Calculated properties

AsIn4PSb2 (Amm2) was studied in HISS, where its calculated electronic band gap equals 0.6 eV.
Within HSE03, Co2CuNb (Fm-3m) (fixed NbCo2Al cell) is found to have a calculated electronic band gap of 0.0 eV.